Simulation summary

* Ge on Ga's site with added H near the interface of Si3N4 on the polar faces of GaN, 3.2 Å inside GaN from interface 1, Si3N4/GaN on the (0001) Ga face: HSE (remark: one site in one model; the passivant doesn't stay bonded at the defect; its depth differs with its charge; not checked against measurements) binding energy E_b referenced to an isolated H atom, positive for a bound state, with the defect charge unchanged at +1 0.62 eV